Calculated properties

compound, symmetry, case, theory, remark, result
alpha-quartz silicon(IV) oxide, "P3₂21, #154", "Hg(Si) defect, in its lowest form at each charge", DFT-r2SCAN, the supercell may bias an open shell's anisotropy; not checked against measurements, "lowest eigenvalue of the elastic dipole tensor in charge state -1, with the Fermi level at the VBM (positive for lattice expansion) 2.0 eV; intermediate principal value of the elastic dipole tensor (positive = expansive) for charge state -1, Fermi level at the VBM 3.8 eV; highest principal component of the elastic dipole tensor, P_max (charge state -1, Fermi level at the valence band maximum, positive for expansion of the host) 9.5 eV"
cuprite red copper oxide, -, "Cl(O)-Hᵢ complex, in its lowest form at each charge", HSEsol, not checked against measurements, lowest eigenvalue of the elastic dipole tensor in charge state 0 (positive for lattice expansion) 3.8 eV; second-largest principal component of the elastic dipole tensor for charge state 0 (positive if the defect expands the lattice) 6.5 eV; largest principal value of the elastic dipole tensor in charge state 0 (positive for lattice expansion) 9.4 eV
c-elemental silicon, -, "B(Si)-Zn(Si) complex, in its lowest form at each charge", DD-r²SCAN, the pair may not be bound, "lowest eigenvalue of the elastic dipole tensor in charge state -2, with the Fermi level at the VBM (positive for lattice expansion) -11.0 eV; intermediate principal value of the elastic dipole tensor (positive = expansive) for charge state -2, Fermi level at the VBM -6.8 eV; highest principal component of the elastic dipole tensor, P_max (charge state -2, Fermi level at the valence band maximum, positive for expansion of the host) -6.8 eV"
2H-aluminium nitride, -, "Ag(Al) defect, in its lowest form at each charge", DFT-HSE06, not checked against measurements, "lowest eigenvalue of the elastic dipole tensor in charge state -2, with the Fermi level at the VBM (positive for lattice expansion) 2.9 eV; intermediate principal value of the elastic dipole tensor (positive = expansive) for charge state -2, Fermi level at the VBM 22.4 eV; highest principal component of the elastic dipole tensor, P_max (charge state -2, Fermi level at the valence band maximum, positive for expansion of the host) 22.4 eV"
body-centered cubic molybdenum, -, "Sn(Mo)-V(Mo) complex, in the lowest form on its migration path", RPBE, the same calculation in PBEsol missed its lab check, "algebraically smallest eigenvalue of P_ij, the elastic dipole tensor (positive if the crystal expands) -5.7 eV; middle principal value of the elastic dipole tensor P_ij (positive = expands the crystal) -0.9 eV; elastic dipole tensor, max. principal value (> 0 for expansion) -0.9 eV"
4H-carborundum, "P6₃mc, #186", "Oᵢ-Oᵢ complex, in its lowest form at each charge", DFT-HSE06, not checked against measurements, lowest eigenvalue of the elastic dipole tensor in charge state 0 (positive for lattice expansion) 17.1 eV; second-largest principal component of the elastic dipole tensor for charge state 0 (positive if the defect expands the lattice) 17.1 eV; largest principal value of the elastic dipole tensor in charge state 0 (positive for lattice expansion) 35.9 eV
bixbyite diindium trioxide, "Ia-3, #206", "V(O) defect, in its lowest form at each charge", DFT-HSE06, the supercell may bias an open shell's anisotropy; not checked against measurements, "lowest eigenvalue of the elastic dipole tensor in charge state +1, with the Fermi level at the VBM (positive for lattice expansion) 2.2 eV; intermediate principal value of the elastic dipole tensor (positive = expansive) for charge state +1, Fermi level at the VBM 3.8 eV; highest principal component of the elastic dipole tensor, P_max (charge state +1, Fermi level at the valence band maximum, positive for expansion of the host) 5.5 eV"
monoclinic HfO2, P21/c, "vacancy of O next to a vacancy of O, in its lowest form at each charge", DFT-r2SCAN, the pair may not be bound; not checked against measurements, "lowest eigenvalue of the elastic dipole tensor in charge state +2, with the Fermi level at the VBM (positive for lattice expansion) -5.0 eV; intermediate principal value of the elastic dipole tensor (positive = expansive) for charge state +2, Fermi level at the VBM -1.9 eV; highest principal component of the elastic dipole tensor, P_max (charge state +2, Fermi level at the valence band maximum, positive for expansion of the host) 5.6 eV"
α-Al2O3, R-3c, "Fe on Al's site, in its lowest form at each charge", DFT-r2SCAN, the supercell may bias an open shell's anisotropy; not checked against measurements, "lowest eigenvalue of the elastic dipole tensor in charge state +1, with the Fermi level at the VBM (positive for lattice expansion) -2.5 eV; intermediate principal value of the elastic dipole tensor (positive = expansive) for charge state +1, Fermi level at the VBM -1.2 eV; highest principal component of the elastic dipole tensor, P_max (charge state +1, Fermi level at the valence band maximum, positive for expansion of the host) 6.7 eV"
monoclinic zirconium(IV) oxide, -, "Re(Zr) defect, in its lowest form at each charge", DFT-r2SCAN, the supercell may bias an open shell's anisotropy; not checked against measurements, lowest eigenvalue of the elastic dipole tensor in charge state 0 (positive for lattice expansion) -8.2 eV; second-largest principal component of the elastic dipole tensor for charge state 0 (positive if the defect expands the lattice) -0.5 eV; largest principal value of the elastic dipole tensor in charge state 0 (positive for lattice expansion) 3.5 eV
ordered Hf₀.₅Zr₀.₅O₂, "Pc, #7", "N(O)-V(O) complex, an ordered alloy, in its lowest form at each charge", DFT-r2SCAN, not checked against measurements, "lowest eigenvalue of the elastic dipole tensor in charge state -1, with the Fermi level at the VBM (positive for lattice expansion) -1.7 eV; intermediate principal value of the elastic dipole tensor (positive = expansive) for charge state -1, Fermi level at the VBM 0.1 eV; highest principal component of the elastic dipole tensor, P_max (charge state -1, Fermi level at the valence band maximum, positive for expansion of the host) 4.4 eV"
wurtzite gallium mononitride, -, "F(N)-Hᵢ complex, in its lowest form at each charge", DFT-HSE06, the pair may not be bound; not checked against measurements, "lowest eigenvalue of the elastic dipole tensor in charge state +3, with the Fermi level at the VBM (positive for lattice expansion) 12.1 eV; intermediate principal value of the elastic dipole tensor (positive = expansive) for charge state +3, Fermi level at the VBM 17.4 eV; highest principal component of the elastic dipole tensor, P_max (charge state +3, Fermi level at the valence band maximum, positive for expansion of the host) 20.2 eV"